Computed values

Task: estimate the GGA-PBEsol result for Mn→Al substitution (Mn in place of Al) at the Σ3 (112)[1-10] symmetric tilt GB in CsCl-structure IrAl (one solute atom per 0.88 nm²) (remark: not checked against measurements).
Answer: minimum segregation energy over all sites, relative to a substitutional site in bulk IrAl (negative if bound) -0.07 eV